Computed values

1. Ba2IrO6Rh (space group C2/m): DFT-r2SCAN density 7.98 g/cm³
2. Co2GeMn2SiTi2 (space group P-4m2): DFT-r2SCAN nearest neighbours (Co–Si) 2.46 Å, nearest neighbours (Ti–Co) 2.46 Å, nearest neighbours (Ti–Mn) 2.46 Å, nearest neighbours (Mn–Ge) 2.49 Å